Calculated properties

| compound | space group | system | theory | remark | result |
|---|---|---|---|---|---|
| Ru2Al3 | I4/mmm | C trapped at a vacancy of Al, the lowest of the inequivalent Al sites, C next to 4 Ru and 1 Al | r2SCAN meta-GGA | - | C Bader charge -1.02 e; C Bader volume 10.1 Å³ |
| amorphous indium zinc oxide with an atomic In:Zn ratio of 1:2 | - | O atom (neighbours Zn at 1.91 Å (which has 4 O), In at 2.09 Å (5 O), In at 2.21 Å (5 O), In at 2.46 Å (5 O); 2.91 Å from the defect) at an O vacancy holding one H (charge +1; as H on metal; the missing O was bonded to 3 In and 2 Zn; nearest metals Zn at 1.9 Å, In at 2.1 Å, In at 2.5 Å, In at 2.7 Å and Zn at 2.7 Å) | r2SCAN meta-GGA | not checked against measurements; a learned potential made the glass; without the cell's charged background, about 0.2 eV higher per unit of positive charge; with the core hole its sign may differ | initial-state chemical shift of the O 1s binding energy from its mean in the defect-free film 0.13 eV; ΔE_B(O 1s, initial state) with respect to the same site in the defect-free cell 0.54 eV |
| NbOI2-type HfOCl2 monolayer | - | relaxed from a polar start | DFT-LDA | not checked against measurements; it has no polar well | lattice constant along the M–O chain axis 3.915 Å; lattice constant along the direction of the halogen bridges 7.282 Å; thickness d (outermost atomic plane to outermost atomic plane) 3.45 Å; metal–metal dimerization (long minus short M–M distance across the halogen bridges) 0.000 Å |
| GB diffusion of Li in the Σ5 (310)[001] symmetric tilt GB of fcc Rh | - | - | RPBE | the same calculation in r2SCAN missed its lab check | excess energy of Li on a substitutional site over the most favorable Li configuration there 0.00 eV; excess energy of the Li_Rh–V_Rh defect complex over the most favorable Li state there 1.14 eV; ΔE_int for Li (interstitial or interstitialcy, relative to the most stable Li state there) 0.41 eV |
| orthorhombic HfSi2 (hafnium disilicide) | #63 | free-standing (001) slab, 1.09 nm thick,, 6 atomic layers, 300 K, current along [1-10] | RPBE on rescaled r²SCAN geometries | not checked against measurements | G_ball/W (ΔE_F = -0.2 eV) 5.12 G₀/nm; G_ball/W (ΔE_F = -0.1 eV) 4.53 G₀/nm; G_ball/W (ΔE_F = +0.1 eV) 4.14 G₀/nm; G_ball/W (ΔE_F = +0.2 eV) 3.55 G₀/nm |
| α-quartz silica | #154 | Al at an interstitial site (Al_i) | DD-RSH-CAM | a lower state may be missing; a charge may not be stable; the host's gap may be too wide; this method missed its lab check | trap depth E_c − E_t (-/2-) 0.28 eV; trap depth E_c − E_t (2-/3-) 0.21 eV |
| second intermediate in the aqueous cleavage of the Si-N bond of Si(NH2)2-NH in the ring Si(NH2)2NH(SiH2NH)3 (a cluster model of silicon nitride) by acid hydrolysis with H3O⁺ | - | 3 further explicit waters, etchant at 1 mol/L, associative path; at this point: adduct | ωB97M-V/SMD//B3LYP-D4 | - | Wiberg bond index of the Si–N bond to the leaving group 0.70; IAO charge on the central Si atom 1.71 e; IAO atomic charge on the departing N atom -1.17 e; Wiberg bond order of the new Si–O bond 0.49 |
| Ti(CH3CH(CH3)O)4 adsorbed on Si-terminated C54-TiSi2(111) precovered with 4.4 I per nm² | - | 1.82 nm² cell | r²SCAN+rVV10//rev-vdW-DF2 | the same calculation in rev-vdW-DF2 missed its lab check on clean surfaces; it binds differently on the clean surface | E_ads − E_ads(clean surface), positive if weaker 1.25 eV |
| gas-phase insertion MoCp2Cl2 + SiF2 → Mo(SiClF2)Cp2Cl | - | - | transition-state theory with Eckart tunneling on ωB97M-V//ωB97X-D3(BJ) | this method missed its lab check on rates; spin-contaminated; may be far slower at low pressure | log10 of the per-collision reaction probability at 100 °C in the high-pressure limit -12.0; log10 of the per-collision reaction probability at 200 °C in the high-pressure limit -10.8; log10 of the per-collision reaction probability at 300 °C in the high-pressure limit -10.1; log10 of the per-collision reaction probability at 400 °C in the high-pressure limit -9.5 |
| cubic RuSi (ruthenium monosilicide) | #221 | in tension along [211], other stresses relaxed | r2SCAN meta-GGA | - | tensile modulus at low strain 241 GPa |
| zinc-blende SiGe | F-43m | Mn on Si's site, an ordered alloy, charge -2, spin 5/2, about Td symmetry, nucleus: Ge with 3 Si at 2.37 Å and 1 Mn at 2.46 Å, 2.46 Å from the atom with the most spin, mean of 4 alike | HSE06 hybrid DFT | the isotropic part lacks core polarization | ⁷³Ge Fermi contact hyperfine interaction 5.51 MHz; b(⁷³Ge) (hyperfine tensor with A∥ = a + 2b) 0.13 MHz |
| amorphous gallium zinc oxide with an atomic Ga:Zn ratio of 1:1 | - | Zn atom (bonded to 4 O; 3.65 Å from the defect) at interstitial H (charge -1; as a hydroxyl; nearest metals Zn at 2.5 Å, Ga at 2.6 Å, Ga at 2.6 Å, Zn at 2.7 Å and Zn at 2.9 Å) | r2SCAN meta-GGA | such values missed their lab check; a learned potential made the glass; metals trap two of the electrons; the sign means little, as η is near 1 | zinc-67 quadrupolar coupling C_Q -27.3 MHz; EFG tensor asymmetry 0.98 |
| amorphous In-Ga-Zn oxide (In:Ga:Zn = 1:2:1) | - | O atom (bonded to 2 Ga and 1 Zn; 3.68 Å from the defect) at an O vacancy holding two H (charge +2; as one H on metal and a hydroxyl; the missing O was bonded to 1 In, 1 Ga and 1 Zn; nearest metals Zn at 1.9 Å, Ga at 2.1 Å, In at 2.9 Å, Ga at 3.3 Å and Ga at 3.3 Å) | LAK on r²SCAN geometries | such values missed their lab check; a learned potential made the glass | C_Q(¹⁷O) 5.12 MHz |
| Os substitutional at the Pt site of freestanding single-layer 1T-PtS2 | - | - | HSE06 hybrid DFT | such sites, shapes and spins missed their lab check | total magnetic moment (spin only) in charge state -1 1 μ_B; Os–S bond length to the nearest neighbor (q = -1) 2.38 Å; q_Bader(Os), charge state -1 0.91 e; total magnetic moment (spin only) in charge state -2 0.0 μ_B; Os–S bond length to the nearest neighbor (q = -2) 2.37 Å; q_Bader(Os), charge state -2 0.75 e |
| amorphous In-Ga-Zn oxide (In:Ga:Zn = 1:4:1) | - | O atom (bonded to 2 In and 1 Ga; 3.54 Å from the defect) at an O vacancy holding one H (charge -1; as H on metal; the missing O was bonded to 1 In, 1 Ga and 1 Zn; nearest metals Ga at 1.5 Å, In at 1.8 Å, Zn at 2.3 Å, In at 3.4 Å and Ga at 3.6 Å) | r2SCAN meta-GGA | such values missed their lab check; a learned potential made the glass; metals trap two of the electrons, and in HSE06 such forms are almost never as stable as charge +1 | C_Q(¹⁷O) 6.19 MHz; EFG tensor asymmetry 0.25 |
| amorphous multicomponent oxide with In, Ga and Zn cations in a mole ratio of 3:2:1 | - | In atom (bonded to 5 O; to 6 O without the defect; 2.89 Å from the defect) at interstitial H (charge -1; as a hydroxyl; nearest metals Ga at 2.5 Å, Ga at 2.6 Å, Ga at 2.6 Å, In at 2.8 Å and In at 2.8 Å) | LAK on r²SCAN geometries | such values missed their lab check, which had only other elements; a learned potential made the glass; it may ionize in a larger cell; metals trap two of the electrons, and in HSE06 such forms are almost never as stable as charge +1; includes a lasting rearrangement of the glass | ¹¹⁵In quadrupolar coupling constant C_Q 173 MHz |
| 2H-aluminum nitride | - | Os dopant on an Al site (OsAl), charge -2, spin 3/2, about C3v symmetry, nucleus: N with 3 Al at 1.83 Å and 1 Os at 2.21 Å, 2.21 Å from the atom with the most spin, mean of 3 alike | HSE06 hybrid DFT | - | PAW-sphere p spin population of the atom 0.048 electrons |
| initially clean Cu(111) with 4.6 O atoms added per nm² | - | recoil ejection of O from the surface, kick along the outward normal to the O atom, which has 3 O-Cu bonds to the surface and is outermost, 0.66 nm² cell at 0 K | r²SCAN+rVV10 on r²SCAN geometries | the same calculation in r2SCAN missed its lab check on differences between elements' cohesive energies | energy to remove a neutral O atom to infinity without relaxation 4.87 eV |
| orthorhombic IrSi (iridium monosilicide) | #62 | free-standing (101) slab, 1.66 nm thick,, 24 atomic layers, both faces Ir-terminated and cut 0.21 Å above the next Si layer, 300 K, current along [10-1] | r2SCAN meta-GGA | not checked against measurements; magnetic here, unlike the bulk, perhaps spuriously; functionals differ widely on its moments | ballistic conductance divided by width (G_b/W) 4.99 G₀/nm; Sharvin conductance per unit area 0.233 ×10¹⁵ S/m²; (G_bal/A)/(G_bal/A)_bulk 0.898; bulk-normalized conductivity (CRTA, same τ as bulk) 0.740; majority-spin ballistic conductance fraction G_maj/(G_maj + G_min) 49 % |
| InGaZnO4 quenched into the amorphous state at 3 K ps⁻¹ | - | O atom (bonded to 2 In and 2 Ga; 3.35 Å from the defect) at an O vacancy holding one H (charge +1; as H on metal; the missing O was bonded to 1 In, 1 Ga and 1 Zn; nearest metals Ga at 1.9 Å, Zn at 1.9 Å, In at 2.2 Å, Ga at 3.5 Å and Ga at 3.5 Å) | r2SCAN meta-GGA | not checked against measurements; a learned potential made the glass; without the cell's charged background, about 0.2 eV higher per unit of positive charge; with the core hole its sign may differ | initial-state chemical shift of the O 1s binding energy from its mean in the defect-free film 0.86 eV; ΔE_B(O 1s, initial state) with respect to the same site in the defect-free cell 0.14 eV |
| H interstitial near the Al2O3–Si(001) interface | - | 0.8 Å into the Si from interface 1, the upper (001) face of Si against Al2O3, bonded to 1 O at charge +1, bonded to 1 Si at charge -1 | HISS | one site in one model; shallow levels aren't counted; its depth differs with its charge | defect charge stable across the Si bandgap 1 e |
| α-alumina | #167 | Ag dopant on an Al site (AgAl), charge 0, spin 1, about C3 symmetry, nucleus: Al with 6 O at 1.82 to 1.99 Å, 3.25 Å from the atom with the most spin, mean of 3 alike | PBEsol on HSE06 geometries | the sign means little, as η is near 1 | ²⁷Al quadrupolar coupling constant -2.97 MHz |
| amorphous multicomponent oxide with In, Ga and Zn cations in a mole ratio of 2:1:2 | - | O atom (bonded to 1 In, 1 Ga and 2 Zn; to 1 In and 2 Zn without the defect; 3.12 Å from the defect) at interstitial H (charge +1; as a hydroxyl; nearest metals Zn at 2.5 Å, Zn at 2.6 Å, In at 2.8 Å, In at 2.8 Å and In at 3.2 Å) | r2SCAN meta-GGA | not checked against measurements; a learned potential made the glass; includes a lasting rearrangement of the glass; without the cell's charged background, about 0.2 eV higher per unit of positive charge; with the core hole its sign may differ | initial-state chemical shift of the O 1s binding energy from its mean in the defect-free film 0.15 eV; ΔE_B(O 1s, initial state) with respect to the same site in the defect-free cell 0.63 eV |
| cubic Si (silicon) | #227 | N_i at the Frank partial (vacancy type), Burgers vector 1/3⟨111⟩, line along ⟨110⟩, fault plane (111), core structure: 5/7 ring, with every atom fourfold, one defect per 15.4 Å of line | r2SCAN meta-GGA | not checked against measurements | bulk defect level (+1/0) above E_v 0.24 eV; bulk defect level (0/-1) above E_v 0.57 eV |